Compound & Symmetry & Theory & Result \\
\hline
GdAg3Cl6 & C2 & r²SCAN+rVV10 shifted to the HSE06 gap & static refractive index n(0) 1.89; high-frequency dielectric constant ε∞ 3.59; n at 589 nm 1.93; long-wavelength Δn 0.023; birefringence at a wavelength of 589 nm 0.026; Vd 33 \\
Rb3Cd4F12 & Im-3m & r²SCAN & Vzz at the Rb nucleus 1.67 ×10²¹ V/m²; asymmetry parameter of the electric field gradient at Rb 0.00; absolute value of the nuclear quadrupole coupling constant of rubidium 5.38 MHz; highest-frequency Rb NQR line 2.69 MHz; Vzz at the Cd nucleus 2.56 ×10²¹ V/m²; asymmetry parameter of the electric field gradient at Cd 0.00 \\
MnTi2Te6 & C2/m & r²SCAN+rVV10 & average Bader volume of Mn 12.3 Å³; average Bader volume of Ti 10.9 Å³; average Bader volume of Te 35.0 Å³ \\
Ba7Tl3O2 & Cmmm & r²SCAN & resistivity × MFP, worst axis 96.8 ×10⁻¹⁶ Ω m²; degree of spin polarization of the current -20 % \\
TiNbFe4 & F-43m & r²SCAN & volume-specific absorption cross-section σ_abs/V of a small sphere in H₂O (400–700 nm) 11 μm²/μm³; volume-specific absorption cross-section σ_abs/V of a small sphere in H₂O (700–1350 nm) 3.4 μm²/μm³ \\
Sr2IrPd3Ge4 & P-4m2 & r²SCAN & bulk modulus K 98 GPa \\
Ba2TmRuO6 & Fm-3m & r²SCAN & number of electrons in occupied 2p states per O atom 5.0; occupied O 2p band center relative to the valence band maximum -2.58 eV \\
C2H5KN3O4PS & P-1 & r²SCAN+rVV10 & pressure derivative of the band gap -77.2 meV/GPa; calculated volumetric deformation potential of the energy gap 1.37 eV; calculated direct-gap volume deformation potential aV 1.44 eV; bulk modulus −V(∂P/∂V) 17.7 GPa \\